* wurtzite aluminium nitride, Cd_Al, charge 0, spin 1/2, about C3v symmetry, nucleus: Al with 4 N at 1.89 to 1.92 Å, 7.14 Å from the atom with the most spin: DD-PBE0 on HSE06 geometries quadrupole coupling eQVzz/h of ²⁷Al 2.27 MHz, net spin on the atom (in its Voronoi cell) 0.002 electrons
* sapphire (aluminium oxide), Vac_O–Y_Al pair, charge +1, spin 1/2, about C1 symmetry, nucleus: Al with 5 O at 1.79 to 1.98 Å, 2.94 Å from the atom with the most spin: r2SCAN on HSE06 geometries quadrupole coupling eQVzz/h of ²⁷Al 4.10 MHz, net spin on the atom (in its Voronoi cell) 0.134 electrons